Simulation summary

Calculations on the point defect W_i in Si-I (charge +1, spin 1/2, about C3v symmetry, nucleus: Si with 4 Si at 2.35 to 2.36 Å, 6.09 Å from the atom with the most spin, mean of 6 alike) with PBEsol on HSE06 geometries (remark: sensitive to the k-mesh) yield a Voronoi atomic spin population ρ of 0.005 electrons.